## CuAg6Pd5Sn4 (Fmm2)
DFT-PBEsol results
N(E) within ~0.4 eV of EF: 0.367 states/eV per atom
mixing energy relative to Cu3Ag3Sn2 and Ag3Pd3Sn2 in the Pmm2 structure: -13.03 meV atom⁻¹